DFT results

CsHSO4 (P2_1/m) by r²SCAN → electron mass 12° off the c-axis 0.48 m₀, effective electron mass in the b direction 0.50 m₀, electron eff. mass (12° off the (100) normal) 0.51 m₀
Ba2AlGe (P21/m) by r²SCAN → elastic modulus c$_{44}$ 27.2 GPa, elastic modulus c$_{55}$ 15.4 GPa, elastic modulus c$_{66}$ 14.1 GPa, elastic modulus c$_{15}$ 4.1 GPa, elastic modulus c$_{25}$ 1.0 GPa, elastic modulus c$_{35}$ 1.4 GPa
potassium protactinium uranium sulfide K$_{3}$PaU$_{3}$S$_{8}$ (R$\bar{3}$m) by r²SCAN+rVV10 → magnitude of the spin contribution to the protactinium magnetic moment in the presence of SOC 0.81 μB, magnitude of the spin contribution to the uranium magnetic moment in the presence of SOC 2.36 μB, total spin moment M$_{spin}$ with spin–orbit coupling (SOC) 9.57 μB per formula unit
Y-Ni-Sn compound Y$_{2}$NiSn$_{3}$ (Cm) by r²SCAN → density of states at the Fermi level 0.65 per eV per atom